formula & symmetry & functional & mass density [g/cm3] & decomposition energy (negative if stable) [meV atom⁻¹] & crystal binding energy relative to isolated atoms [eV atom⁻¹] \\
\hline
Y2InN3 & Immm & r²SCAN & 6.61 & 72 & 5.44 \\